With r²SCAN+rVV10, we obtain for the reaction MoO2Cl2 → MoO2Cl* + Cl* at a full inhibitor layer of benzaldehyde (bound by benzaldehyde → benzaldehyde*; 2.2 per nm²) on clean TiN(100) (1.78 nm² cell) (remark: not checked against measurements; from a constrained structure, not a true saddle; the inhibitors move aside, over an unknown barrier) a transition-state energy (relative to the separated reactants) of -2.88 eV and a shift of the transition-state energy by the inhibitor (inhibited less uninhibited surface, each at its best site) of 1.07 eV.

With transition-state theory on r²SCAN+rVV10, we obtain for the reaction O-H* + Hf(MeCp)2Me(OMe) → O-Hf(MeCp)2Me* + MeOH (Hf(MeCp)2Me(OMe) = methoxo(methyl)bis(methylcyclopentadienyl)hafnium) on OH-terminated α-cristobalite SiO2(101) (single silanols, 4.9 OH/nm²) (1.63 nm² cell, gas at 10 Pa) (remark: not checked against measurements) a Arrhenius activation energy of desorption of the gaseous product (250 °C) of 0.63 eV, a log10 of the prefactor of desorption of the gaseous product in s⁻¹ (250 °C) of 16.2 and a log10 of the rate constant of desorption of the gaseous product in s⁻¹ (250 °C) of 10.1.